Calculated properties

diamond cubic Si (Fd-3m, #227), Be_Si defect, charge -1, spin 1/2, about C3v symmetry, nucleus: Be with 4 Si at 2.20 to 2.37 Å, part of the defect, 2.37 Å from the atom with the most spin
functional: DD-PBE0 on HSE06 geometries
remark: probably depends on the cell's size
⁹Be Fermi contact parameter: -2.02 MHz
b(⁹Be) in A∥ = a + 2b: -1.35 MHz
beryllium-9 nuclear quadrupole coupling constant (NQCC): 0.70 MHz
spin density integrated over the atom's Voronoi cell: 0.096 electrons